B3LYP-D4/C-PCM run on third transition state in the aqueous cleavage of the Si-O bond of Si(OH)3-OH by H3PO4, 6 further explicit waters, etchant at 1 mol/L, associative path; at this point: Si-O breaks finished: Si-O distance (bond to the leaving group) = 2.230 Å, magnitude of the imaginary frequency = 135 cm-1
B3LYP-D4/C-PCM run on the third transition state in the aqueous cleavage of the Si-O bond of Si(NH2)3-OSiH3 (a cluster model of silicon oxynitride) by HF2⁻ with NH4⁺, 3 further explicit waters, etchant at 1 mol/L, its parts already together, associative path; at this point: Si-O forms and H transfer finished: Si-O distance (bond to the leaving group) = 1.681 Å, magnitude of the imaginary frequency = 83 cm-1, Si-O distance (forming bond) = 2.655 Å, angle between the forming bond and the bond to the leaving group = 79 degrees
B3LYP-D4/C-PCM run on second transition state of Si-O bond breaking during aqueous etching of SiO2 with HF (modeled by the Si(OH)3-OSi(OH)3 cluster), 1 further explicit water, etchant at 1 mol/L, associative path; at this point: H transfer finished: Si-O distance (bond to the leaving group) = 1.721 Å, magnitude of the imaginary frequency = 257 cm-1
ωB97X-D3(BJ) run on the gas-phase protolysis SiH3N(CH3)2 + H2O2 → SiH3OOH + HN(CH3)2 finished: Si-O distance (new bond in the first product) = 1.68 Å, Si-O Mayer bond order (new bond in the first product) = 1.11, Hirshfeld charge on the Si in the first product = 0.38 e, H-N distance (new bond in the second product) = 1.01 Å, H-N Mayer bond order (new bond in the second product) = 0.98